Ga3 Y4 Zn1 (space group Pmm2) was studied in r2SCAN, where its elastic tensor component C44 equals 42.3 GPa, its elastic tensor component C55 equals 49.0 GPa and its elastic tensor component C66 equals 71.2 GPa.
Within r2SCAN, Al6 Ga2 Ni1 (space group P-62m) is found to have an elastic tensor component C11 of 192 GPa, an elastic tensor component C12 of 51.4 GPa, an elastic tensor component C13 of 37.7 GPa, an elastic tensor component C33 of 161 GPa and an elastic tensor component C44 of 46.2 GPa.
C14H30N4O10 (space group P-1) was studied in r2SCAN+rVV10, where its elastic tensor component C11 equals 30.7 GPa, its elastic tensor component C12 equals 17.0 GPa, its elastic tensor component C13 equals 18.3 GPa, its elastic tensor component C22 equals 20.3 GPa, its elastic tensor component C23 equals 15.0 GPa and its elastic tensor component C33 equals 40.3 GPa.
C2H8Br3CdN (space group P21/c) was studied in r2SCAN+rVV10, where its elastic tensor component C46 equals 0.7 GPa.
Within r2SCAN, Ge3O4 (space group Pbam) is found to have an elastic tensor component C11 of 136 GPa, an elastic tensor component C12 of 81.4 GPa, an elastic tensor component C13 of 58.3 GPa, an elastic tensor component C22 of 70.0 GPa, an elastic tensor component C23 of 38.0 GPa and an elastic tensor component C33 of 265 GPa.
NbFe2Ni8 (space group C2/m) was studied in r2SCAN, where its elastic tensor component C46 equals 1.4 GPa.
Ca3 Ge4 Ru2 (space group C2/m) was studied in r2SCAN, where its elastic tensor component C46 equals 5.2 GPa.
Fe1 Mg4 Rh5 (space group P4/mmm) was studied in r2SCAN, where its elastic tensor component C11 equals 224 GPa, its elastic tensor component C12 equals 109 GPa, its elastic tensor component C13 equals 99.5 GPa, its elastic tensor component C33 equals 207 GPa, its elastic tensor component C44 equals 87.1 GPa and its elastic tensor component C66 equals 87.5 GPa.
Within r2SCAN, Ba1 Ge1 Mg1 (space group P4/nmm) is found to have an elastic tensor component C11 of 80.0 GPa, an elastic tensor component C12 of 10.8 GPa, an elastic tensor component C13 of 21.8 GPa, an elastic tensor component C33 of 51.1 GPa, an elastic tensor component C44 of 20.2 GPa and an elastic tensor component C66 of 37.6 GPa.
PdAg4Au3 (space group C2/m) was studied in r2SCAN, where its elastic tensor component C46 equals -0.9 GPa.
Co1 Ni7 Si8 (space group P-1) was studied in r2SCAN, where its elastic tensor component C24 equals -0.1 GPa, its elastic tensor component C25 equals 0.2 GPa, its elastic tensor component C26 equals 8.0 GPa, its elastic tensor component C34 equals 0.2 GPa, its elastic tensor component C35 equals 0.1 GPa and its elastic tensor component C36 equals 9.5 GPa.
Cu1 Sn2 (space group Fm-3m) was studied in r2SCAN, where its elastic tensor component C11 equals 114 GPa, its elastic tensor component C12 equals 51.5 GPa and its elastic tensor component C44 equals 6.1 GPa.
Within r2SCAN+rVV10, O9 Te4 (space group R-3) is found to have an elastic tensor component C11 of 148 GPa, an elastic tensor component C12 of 61.3 GPa, an elastic tensor component C13 of 19.8 GPa, an elastic tensor component C33 of 54.4 GPa, an elastic tensor component C44 of 22.6 GPa and an elastic tensor component C14 of -4.7 GPa.
Within r2SCAN, La2 Rh3 Sn5 (space group Ibam) is found to have an elastic tensor component C11 of 154 GPa, an elastic tensor component C12 of 91.2 GPa, an elastic tensor component C13 of 76.1 GPa, an elastic tensor component C22 of 158 GPa, an elastic tensor component C23 of 80.6 GPa and an elastic tensor component C33 of 127 GPa.
Cu1 Ga1 Ni1 Pt1 (space group Pmmm) was studied in r2SCAN, where its elastic tensor component C11 equals 267 GPa, its elastic tensor component C12 equals 170 GPa, its elastic tensor component C13 equals 170 GPa, its elastic tensor component C22 equals 275 GPa, its elastic tensor component C23 equals 145 GPa and its elastic tensor component C33 equals 287 GPa.
niobium diantimonide (space group C2/m) was studied in r2SCAN, where its elastic tensor component C11 equals 245 GPa, its elastic tensor component C12 equals 55.3 GPa, its elastic tensor component C13 equals 42.9 GPa, its elastic tensor component C22 equals 162 GPa, its elastic tensor component C23 equals 64.2 GPa and its elastic tensor component C33 equals 199 GPa.